Simulation summary

amorphous InGaZnO4 of low density (5.24 g/cm³), O atom (bonded to 2 In and 2 Zn; 3.56 Å from the defect) at an O vacancy (charge +2; the missing O was bonded to 1 In, 1 Ga and 1 Zn; nearest metals In at 2.2 Å, Zn at 2.2 Å, Ga at 2.8 Å, Zn at 3.1 Å and In at 3.5 Å) / HSE06 on r2SCAN geometries (remark: such values missed their lab check; a learned potential made the glass; includes a lasting rearrangement of the glass) / ¹⁷O quadrupolar coupling constant C_Q: -3.40 MHz